First-principles data

Fe8O9 [P-1, #2]
functional: PBEsol+U, on the structure from r2SCAN+U, of the electrons alone, at long wavelengths
birefringence δ: 0.129
refractive index: 2.577